Computed values

In substituting for Ge (site 2 of 3) in La2PdAu3Ge4 [P-4m2] (1 in 16) was studied in r2SCAN+SOC, where its average DOS within approximately ±0.4 eV of the Fermi level equals 0.411 states/eV per atom.